Simulation summary

According to r2SCAN+rVV10, monoclinic LaTa2O6 [C2/m] has a V/N of 14 Å³ per atom.

According to r2SCAN+U, monoclinic Cu2MgMn2O6 [C2/m] has a V/N of 11 Å³ per atom.

At the r2SCAN+U+rVV10 level, monoclinic Fe6O7 [C2] shows a V/N of 11 Å³ per atom.

At the r2SCAN meta-GGA level, trigonal SrZr2ON2 [P-3m1] shows a V/N of 14 Å³ per atom.